Computed values

At the TASK level, an N vacancy close to the SiO2/GaN interface for the two polar orientations of GaN (1.3 Å into the GaN from interface 1, the Ga face, (0001), of GaN against SiO2, at a site bonded to 4 Ga) (remark: one site in one model; a metastable level in HSE06; the defect moves or rebonds away from this site; includes a wider rearrangement of the stack; a lower state of another sort isn't counted; not converged with the cell's size; the same calculation in HSE06 missed its lab check) shows a transition level above valence band of GaN (+3/+2) of 1.44 eV. At the TASK level, an N vacancy plus H close to the interface between Al2O3 and the (0001) face of GaN (4.1 Å into the GaN from interface 1, the Ga face, (0001), of GaN against Al2O3) (remark: one site in one model; the passivant doesn't stay bonded at the defect; the same calculation in HSE06 missed its lab check) shows a transition level above valence band of GaN (+2/0) of 1.73 eV.